First-principles data

Formula & System & Functional & Remark & O K-edge absorption threshold (taken at a cross-section of 0.25 Mb) [eV] & O K-edge XAS intensity-weighted average energy (IWAE, 528–548 eV) [eV] & O K-edge XAS peak position (1st of 3 peaks) [eV] & Absorption peak position E$_{peak}$ at the O K edge (peak 2 of 3) [eV] & Energy of the 3rd of 3 absorption maxima at the oxygen K edge [eV] \\
\hline
reduced-density amorphous InGaZnO$_{4}$ (ρ = 5.53 g cm⁻³) & O atom (neighbours Ga at 1.84 Å (which has 3 O), Zn at 1.95 Å (4 O), In at 2.16 Å (6 O); 3.06 Å from the defect) at an O vacancy (charge 0; the missing O was bonded to 1 In, 2 Ga and 1 Zn; nearest metals Ga at 1.7 Å, Zn at 1.8 Å, In at 2.4 Å, Ga at 2.5 Å and Ga at 3.4 Å), 1 eV smearing, energy calibration from the experimental ZnO peak position & LAK with a full core hole on r2SCAN geometries & such values missed their lab check; a learned potential made the glass & 531.23 & 538.89 & 532.6 & 537.1 & 542.1 \\